| crystal | space group | functional | V/N [A^3/atom] |
|---|---|---|---|
| cubic IrNiTaMg | F-43m | r²SCAN | 14.8 |
| triclinic C8H14F3PS | P-1 | r²SCAN+rVV10 | 9.6 |
| tetragonal BiAu2Er5 | I4/mcm | r²SCAN | 26.0 |
| monoclinic FrHS3 | P2_1 | r²SCAN+rVV10 | 27.9 |